| compound | case | functional | remark | result |
|---|---|---|---|---|
| 5-cation-layer CeO2(111) slab (fluorite, Fm-3m) in vacuum | with 2 × (O added as a peroxide) on each face per 51 Å² cell | LDA on r2SCAN+rVV10 geometries | not checked against measurements | surface energy γ (mean of both faces, relative to the crystal and free O2 at 0 K) 0.95 J/m^2; ΔE vs. bulk cubic (Fm-3m) fluorite plus isolated O2 at 0 K 302.6 meV per cation; oxygen adsorption energy E_ads per adatom in the peroxo configuration, with respect to the clean film and O2 (exothermic if negative) -0.109 eV; magnitude of the vacuum-level offset between the two faces 0.00 eV |
| SiH3Cl* → SiH2Cl* + H* step on Si-terminated NiSi2(111) at a CH2CHCH2 precoverage of 5.2 nm⁻² | 1.15 nm² cell | harmonic transition-state theory on r2SCAN+rVV10//rev-vdW-DF2 | the same calculation in rev-vdW-DF2 missed its lab check on clean surfaces' barriers; the surface itself rearranges; the layer has a lower arrangement that the search missed; the layer rearranges into a higher form than its reference, and a lower one may exist; the search may have missed a lower arrangement of the layer | log10 of the rate constant of the forward reaction in s⁻¹ at 200 °C -1.4; log10 of the rate constant of the forward reaction in s⁻¹ at 300 °C 0.8; log10 of the rate constant of the forward reaction in s⁻¹ at 400 °C 2.3; log10 of the reverse rate coefficient in s⁻¹ per surface site at 300 °C, for unit coverages of the reacting species -5.8 |